DFT results

At the DFT-LDA level, Mg2PbSiAs4 [I-4] shows an electron band mass of 0.08 m0.

According to DFT (PBEsol), CdAlSbSe [R3m] has an electron band mass of 0.07 m0.

At the DFT (PBEsol) level, Ba4AsSbBr2 [P2/m] (remark: doubtful) shows an electron band mass of 0.40 m0.

At the DFT (PBEsol) level, Ba2CaB2S6 [C2/m] shows an electron band mass of 0.80 m0.

According to r2SCAN meta-GGA, CdAl4P4Te [R3m] has an electron band mass of 0.35 m0.

At the optB88-vdW level, Rb2Li2SnO4 [C2/m] shows an electron band mass of 0.40 m0.

At the TASK level, Rb2InBiI6 [R3] shows an electron band mass of 0.25 m0.

According to HSE06 hybrid DFT, CaHfN2 [P4/nmm] (remark: doubtful) has an electron band mass of 0.37 m0.